DFT results

Q: What does r2SCAN meta-GGA give for NbPt2 (Immm, #71) (remark: without LO-TO splitting)?
A: The highest phonon wavenumber at q = 0 (without LO–TO splitting) is 194 cm⁻¹.